We ran DFT-HSE06 on a (V_O + 2F) defect near the interface of orthorhombic HfO2(100) on an amorphous SiO2 layer (in orthorhombic HfO2, 0.3 Å from interface 1) (remark: one site in one model; involves a charge at which the stack's own anions bond to each other; this method missed its lab check) and found that its defect charge transition energy (+2/0) above the valence band edge of orthorhombic HfO2 is 1.46 eV. When an O vacancy near the interface of orthorhombic HfO2(100) on amorphous Al2O3 (1.9 Å into the amorphous Al2O3 from interface 2, at a site bonded to 3 Al) is calculated with TASK (remark: one site in one model; not converged with the cell's size; a lower structure may be missing; the same calculation in HSE06 missed its lab check), the defect charge transition energy (+2/0) above the valence band edge of orthorhombic HfO2 is 3.24 eV.